crystal & symmetry & case & method & result \\
\hline
tetragonal YMoGe & P4/nmm & - & HSE06 & DOS within ~0.2 eV of E$_F$ 0.437 states/eV per atom; electron spin polarization in an energy window around E$_F$ -43.81 %; largest atomic spin magnetic moment 0.197 μB \\
rhombohedral Ta$_2$CTe$_2$ & R$\bar{3}$m & same cell size and shape as Ta$_2$CSe$_2$ & HSE03 & calculated electronic band gap 0.00 eV \\